DFT results

Task: estimate the WC result for cubic LaInF₆ [Fm-3m, #225].
Answer: cell volume per atom 21.2 Å³ per atom